## anatase TiO2 in I41/amd, +1.2% biaxial strain in the (001) plane
GW (G₀W₀@PBEsol) results
calculated smallest direct gap: 3.871 eV
experiment: unstrained TiO2 (anatase, I41/amd): smallest direct gap = 3.5 eV